Computed values

TiWZn6 (space group P4/mmm) by PET-OMat-S (machine-learned potential) => ΔEf -0.05 eV/atom
WMoSe4, sheet, +1.5% uniaxial strain in its plane, at right angles to a shortest lattice vector by DFT (PBEsol) => ionization potential 5.28 eV
TiTaN2 (space group Imm2), +3% biaxial (010) strain at constant perpendicular cell length by DFT (PBE) => calculated band gap Eg 0.00 eV
Ge2SiC3 (space group P3m1) by DFT (LDA) => cell volume per atom 11.5 A^3/atom